Simulation summary

## K3SiTe3 (space group C2/m)
AMSET without the carriers' screening of phonons (r2SCAN's bands fitted to HSE06's, with spin-orbit coupling) results
ratio of POP to total scattering rate for electrons in the pristine crystal at T = 300 K: 100 %
n-type power factor anisotropy at 300 K (AMSET, best-axis peak over worst-axis value at the same doping): 2.0
maximum n-type power factor along the best axis at 300 K (AMSET): 3.3 μW/(cm K²)
electron conductivity σn at 300 K (10¹⁹ electrons/cm³, AMSET): 20 S/cm
AMSET-calculated mobility at 300 K for an electron concentration of 10¹⁹ cm⁻³: 13 cm² V⁻¹ s⁻¹

## Rb2MgTe2 (space group Ibam)
AMSET without the carriers' screening of phonons (r2SCAN's bands fitted to HSE06's, with spin-orbit coupling) results
ratio of POP to total scattering rate for electrons in the pristine crystal at T = 300 K: 99 %
n-type power factor anisotropy at 300 K (AMSET, best-axis peak over worst-axis value at the same doping): 1.2
maximum n-type power factor along the best axis at 300 K (AMSET): 1.3 μW/(cm K²)
electron conductivity σn at 300 K (10¹⁹ electrons/cm³, AMSET): 58 S/cm
AMSET-calculated mobility at 300 K for an electron concentration of 10¹⁹ cm⁻³: 36 cm² V⁻¹ s⁻¹

## AgGaSeS (space group Cc)
AMSET without the carriers' screening of phonons (r2SCAN's bands fitted to HSE06's, with spin-orbit coupling) results
ratio of POP to total scattering rate for electrons in the pristine crystal at T = 300 K: 93 %
n-type power factor anisotropy at 300 K (AMSET, best-axis peak over worst-axis value at the same doping): 1.1
maximum n-type power factor along the best axis at 300 K (AMSET): 3.3 μW/(cm K²)
electron conductivity σn at 300 K (10¹⁹ electrons/cm³, AMSET): 295 S/cm
AMSET-calculated mobility at 300 K for an electron concentration of 10¹⁹ cm⁻³: 184 cm² V⁻¹ s⁻¹

## hexagonal lithium peroxide (space group P63/mmc)
AMSET without the carriers' screening of phonons (r2SCAN's bands fitted to HSE06's, with spin-orbit coupling) results
ratio of POP to total scattering rate for electrons in the pristine crystal at T = 300 K: 91 %
n-type power factor anisotropy at 300 K (AMSET, best-axis peak over worst-axis value at the same doping): 5.5
maximum n-type power factor along the best axis at 300 K (AMSET): 4.5 μW/(cm K²)
electron conductivity σn at 300 K (10¹⁹ electrons/cm³, AMSET): 23 S/cm
AMSET-calculated mobility at 300 K for an electron concentration of 10¹⁹ cm⁻³: 14 cm² V⁻¹ s⁻¹

## chalcopyrite lithium aluminum telluride
AMSET without the carriers' screening of phonons (r2SCAN's bands fitted to HSE06's, with spin-orbit coupling) results
ratio of POP to total scattering rate for electrons in the pristine crystal at T = 300 K: 95 %
n-type power factor anisotropy at 300 K (AMSET, best-axis peak over worst-axis value at the same doping): 1.4
maximum n-type power factor along the best axis at 300 K (AMSET): 11.3 μW/(cm K²)
electron conductivity σn at 300 K (10¹⁹ electrons/cm³, AMSET): 100 S/cm
AMSET-calculated mobility at 300 K for an electron concentration of 10¹⁹ cm⁻³: 62 cm² V⁻¹ s⁻¹